DFT results

ZnO, copper–fluorine defect pair (Cu_Zn–F_O), charge +1, spin 1/2, about Cs symmetry, nucleus: Zn with 4 O at 1.96 to 1.97 Å, 3.32 Å from the atom with the most spin, mean of 2 alike | HSE06 (remark: the isotropic part lacks core polarization) | ⁶⁷Zn Fermi contact parameter a -1.29 MHz | ⁶⁷Zn anisotropic hyperfine constant b (A∥ = a + 2b) 0.24 MHz
InGaZnO₄ (P2/m), lithium–hydrogen defect pair (Li_Zn–Hᵢ), Ga and Zn ordered in rows, charge +1, spin 1/2, about C1 symmetry, nucleus: Zn with 4 O at 1.93 to 1.98 Å, 2.53 Å from the atom with the most spin | PBEsol on HSE06 geometries (remark: the isotropic part lacks core polarization) | ⁶⁷Zn Fermi contact parameter a -9.78 MHz | ⁶⁷Zn anisotropic hyperfine constant b (A∥ = a + 2b) 3.07 MHz